Calculated properties

crystal & case & method & remark & l = 0 component of the spin population in the atom's PAW augmentation sphere [electrons] \\
\hline
amorphous In-Ga-Zn oxide (In:Ga:Zn = 1:2:1) & H atom (neighbours Ga at 1.58 Å (which has 3 O); nearest O at 2.69 and 2.72 Å) at an O vacancy holding one H (charge 0; as H on metal; the missing O was bonded to 3 In and 1 Ga; nearest metals Ga at 2.2 Å, In at 2.4 Å, In at 2.5 Å, In at 2.6 Å and Zn at 3.1 Å) & LAK on r²SCAN geometries & a learned potential made the glass; it may ionize in a larger cell; this form is never the stable one in HSE06 & 0.005 \\